| Crystal | Space group | System | Theory | Mean distance from As to its 9 nearest neighbours [Å] |
|---|---|---|---|---|
| Hf<sub>2</sub>V<sub>4</sub>AsP | Amm2, orthorhombic | superlattice with 1/1 periodicity | r2SCAN | 2.551 |